Simulation summary

When antipolar orthorhombic HfO2 (Pbca) with 6.25% of the cations replaced by V and 3.12% of the anions by N (zero stress, one Hf30V2O62N2 special quasirandom structure (SQS)) is calculated with r2SCAN+rVV10, the effective coordination of V atoms is 3.1, the mean interatomic distance from V to its bonded neighbors is 1.820 Å, the effective coordination of Hf atoms is 6.8, the mean interatomic distance from Hf to its bonded neighbors is 2.131 Å, the effective coordination of O atoms is 3.4 and the mean interatomic distance from O to its bonded neighbors is 2.125 Å.